Simulation summary

At the r²SCAN level, PdIn2F5 (P4/mmm) (under biaxial strain of +2% in the (001) plane, other dimensions fixed) shows a mean nearest-neighbor separation of 2.247 angstrom, a shortest bond length from F to its first coordination sphere of 1.965 angstrom and a distance from fluorine to the furthest atom in its first coordination sphere of 2.118 angstrom. At the r²SCAN level, PtSn4 (Ccce) ([010]–[001] shear strain: +0.75%) shows a mean nearest-neighbor separation of 2.801 angstrom, a shortest bond length from Pt to its first coordination sphere of 2.801 angstrom and a distance from platinum to the furthest atom in its first coordination sphere of 2.818 angstrom. At the r²SCAN level, Sr2Pt3AuGa4 (P-4m2) (under biaxial strain of +2% in the (001) plane, other dimensions fixed) shows a mean nearest-neighbor separation of 2.737 angstrom, a shortest bond length from Pt to its first coordination sphere of 2.547 angstrom and a distance from platinum to the furthest atom in its first coordination sphere of 2.608 angstrom. At the r²SCAN level, Sc2Mg3Ge (Pm) (in the unit cell of Sc2Pb3Ge) shows a mean nearest-neighbor separation of 2.934 angstrom and a mean Mg-site bond distance (CN = 12) of 3.291 angstrom. According to r2SCAN+D3(BJ), C6H6N2OSe2 (P2_1) (in the unit cell of C6H6N2OS2) has a mean nearest-neighbor separation of 1.254 angstrom and a mean Se-site bond distance (CN = 2) of 1.771 angstrom. According to GGA-PBEsol, an isolated sheet of tin monosulfide has a mean nearest-neighbor separation of 2.557 angstrom, a thickness d from the bottommost to the topmost atom of 2.833 angstrom, an a-axis lattice constant of 4.044 angstrom, a cell length b of 4.094 angstrom and a mean S-site bond distance (CN = 5) of 2.826 angstrom. According to GGA-PBEsol, Ta2RhAuCo2Cd2 (P-4m2) (under biaxial strain of +3% in the (110) plane, other dimensions fixed) has a mean nearest-neighbor separation of 2.738 angstrom, a shortest bond length from Co to its first coordination sphere of 2.657 angstrom and a distance from cobalt to the furthest atom in its first coordination sphere of 2.998 angstrom. According to r²SCAN, Mg2HgO3 (P2/m) (in the unit cell of Mg2CdO3) has a mean nearest-neighbor separation of 2.154 angstrom and a mean Hg-site bond distance (CN = 6) of 2.294 angstrom.